At the r2SCAN+rVV10 level, the reaction Si2Cl6(g) → SiCl3* + SiCl3* (dissociative adsorption; SiCl3 goes to the Si rest atom and SiCl3 to the Si adatom) at an adatom and the nearest rest atom (bare Si and bare Si) on clean Si(111)-2×2 adatom surface (A = 1.54 nm² per surface cell) shows a zero-point correction to the reaction energy (from the separated reactants to the product) of 0.05 eV. At the r2SCAN+rVV10 level, the etch step H(g) → H (on the site's neighbour Si), with the surface's Ge-Si parted (the first reaction of H• near the Si-Si back bond of (*GeF)(*Si)2SiF) on Si0.5Ge0.5(100)-2×1 with one F saturating the dangling bond of each dimer atom (near the site: one Si that starts bonded to Si at 2.35, Ge at 2.40, Ge at 2.40 and Ge at 2.40 Å, 1.22 nm² cell) (remark: one random arrangement of the alloy) shows a zero-point correction to the reaction energy (from the separated reactants to the product) of 0.18 eV.